gaseous TiCl2(NH2)⁻, triplet, anion of: amidodichlorotitanium by B2GP-PLYP-D3(BJ)//ωB97X-D3(BJ) (remark: the singlet is spin-contaminated, so the true gap may differ much) -> triplet-to-singlet electronic energy change 0.24 eV
gas-phase dissociative ionization e⁻ + IrCp(chd) → IrCp + chd⁺ + 2 e⁻, chd: 1,3-cyclohexadiene by r²SCAN-D4//ωB97X-D3(BJ) (remark: not checked against measurements) -> thermochemical onset at 0 K 12.54 eV
extra H atom at an interstitial site near the amorphous HfO<sub>2</sub>/amorphous InGaZnO<sub>4</sub> interface, d = 3.7 Å from interface 2 into a-HfO<sub>2</sub>, bonding: 1 O (q = +1), 2 Hf (q = -1), E<sub>F</sub> = VBM of a-InGaZnO<sub>4</sub>, reference: molecular H<sub>2</sub> by r2SCAN (remark: one site in one model; its depth differs with its charge; not checked against measurements) -> formation energy (q = -1) 3.43 eV
amorphous oxide with a metal composition of In:Ga:Zn = 1:3:6, Zn atom (with a share of the trapped electrons; neighbours O at 1.93 and 1.98 Å; nearest metal Zn at 2.47 Å; 1.63 Å from the defect) at an O vacancy holding one H (charge -1; as H on metal; the missing O was bonded to 1 Ga and 3 Zn; nearest metals Zn at 1.4 Å, Zn at 1.4 Å, Zn at 1.6 Å, Zn at 3.4 Å and Zn at 3.4 Å) by HSE06 ΔSCF on r²SCAN geometries (remark: not checked against measurements; a learned potential made the glass; metals trap two of the electrons, and in HSE06 such forms are almost never as stable as charge +1; without the cell's charged background, about 0.2 eV higher per unit of positive charge) -> Zn 2p core-level binding energy shift relative to the Zn average in the defect-free film 0.10 eV
gas-phase abstraction TS connecting the reactants PtF<sub>6</sub> + CH<sub>3</sub> to the products PtF<sub>5</sub> + CH<sub>3</sub>F, on the S = 1/2 spin surface by ωB97X-D3(BJ) (remark: spin-contaminated) -> magnitude of ν<sub>imag</sub> 26 cm^-1, Hirshfeld group charge Q of the atoms originating from the first reactant 0.00 e, net spin population (α − β) on the first reactant moiety 1.99
wurtzite InN in P63mc, Ga on In's site, neutral, averaged over directions by HSE06 (partly with r²SCAN force constants) + T-matrix and Boltzmann transport (remark: the same calculation in r2SCAN missed its lab check) -> lattice thermal conductivity at 300 K for a defect concentration of 1 × 10¹⁷ cm⁻³ 132 W/(m·K), lattice thermal conductivity κ<sub>L</sub> (300 K, 1e18 defects/cm³) 131 W/(m·K), κ<sub>ph</sub> (T = 300 K, n<sub>def</sub> = 1 × 10¹⁹ cm⁻³) 119 W/(m·K), lattice heat conductivity for 1 × 10²⁰ defects per cubic centimetre at 300 K 84.2 W/(m·K), lattice thermal conductivity at 300 K for a defect concentration of 1 × 10²¹ cm⁻³ 40.6 W/(m·K)
isolated TiO<sub>2</sub>(100) slab of 10 cation planes built from the α-PbO<sub>2</sub>-like Pbcn phase, hkl relative to a 4.5 Å × 5.5 Å × 4.9 Å cell, unpassivated by one-shot HSE06 on r²SCAN+rVV10 orbitals and geometries (remark: not checked against measurements; one-shot gaps come out too wide in this compound; the k-mesh can miss a band edge) -> χ (mean of both faces) 4.23 eV, theoretical band gap (counting any surface states) 4.63 eV
tetragonal Pt<sub>3</sub>I<sub>8</sub> in P4<sub>1</sub>2<sub>1</sub>2, tetragonal by rev-vdW-DF2 -> ΔE(P43212 − this structure) 0.000 eV per atom
gaseous Zn(SiCl3)Cl, name: chloro(trichlorosilyl)zinc by ωB97X-D3(BJ) -> ZPE 0.209 eV, lowest normal-mode frequency (harmonic) 51 cm^-1, maximum harmonic vibrational wavenumber 592 cm^-1
amorphous oxide with a metal composition of In:Ga:Zn = 10:1:1, 9 non-hydroxyl O atoms (those within 4 Å of the defect) at interstitial H (charge -1; as a hydroxyl; nearest metals In at 2.6 Å, Zn at 2.6 Å, In at 2.7 Å, In at 2.8 Å and Zn at 2.9 Å) by r2SCAN (remark: not checked against measurements; a learned potential made the glass; it may ionize in a larger cell; metals trap two of the electrons, and in HSE06 such forms are almost never as stable as charge +1; without the cell's charged background, about 0.2 eV higher per unit of positive charge) -> mean initial-state chemical shift in O 1s binding energy with respect to the same sites in the defect-free host -0.12 eV
SiO<sub>2</sub> on the (0001) and (000-1) surfaces of 4H-SiC, interstitial H (charge -1; 2.5 Å into the 4H-SiC from the interface at the Si face (0001) of 4H-SiC; nearest its centre are H at 0.0 Å, Si at 1.7 Å and Si at 1.8 Å) in a stack by PBEsol on HSE06 geometries (remark: atoms' shifts narrowly missed their lab check; one small model of the interface) -> change in initial-state Si 2p binding energy caused by the defect at one atom 1.7 Å from its centre -0.67 eV, defect-induced Si 2p core-level binding energy shift (initial-state approximation, mean of 2 atoms at 1.8 Å from the defect centre) -0.49 eV, change in initial-state Si 2p binding energy caused by the defect at one atom 1.9 Å from its centre -0.48 eV, defect-induced C 1s core-level binding energy shift (initial-state approximation, mean of 3 atoms at 2.2 Å from the defect centre) -0.68 eV, defect-induced C 1s XPS binding energy shift in the initial-state approximation for the one atom of the lower-valued of 2 types located 2.3 Å from the center of the defect -0.69 eV, defect-induced initial-state C 1s binding-energy shift averaged over 2 atoms 2.3 Å from the defect center (higher-valued of 2 site types at that distance) -0.54 eV
gas-phase reaction InMe2(acac) → InMe2 + acac, acac: acetylacetonato by a collision-limit estimate on ωB97M(2)//PBE0-D3(BJ) (remark: not checked against measurements) -> upper-limit estimate of log10(k<sub>∞</sub> / s⁻¹) at T = 200 °C -24.3, upper-limit estimate of log10(k<sub>∞</sub> / s⁻¹) at T = 300 °C -16.5, upper-limit estimate of log10(k<sub>∞</sub> / s⁻¹) at T = 400 °C -11.0